First-principles data

CaNi4O8 [R-3m], -0.5% uniaxial strain along [0001] by r²SCAN (remark: without LO-TO splitting) => highest phonon wavenumber at q = 0 (without LO–TO splitting) 643 1/cm
CuHg₂AlS₄ [I4̄2m, No. 121] by r2SCANh+SOC => calculated minimum direct energy gap 1.290 eV
VSnS₃Se [P3m1, No. 156], lattice parameters set to VPtS₃Se values by rVV10 => DOS within ~0.2 eV of E_F 0.304 states/eV per atom, electron spin polarization in an energy window around E_F 81.48 %, max. atomic spin moment m_s 1.111 Bohr magnetons
CaZn₃Se₄ [Pm, No. 6] by PET-OMat-S (machine-learned potential) => volume 26.4 A^3/atom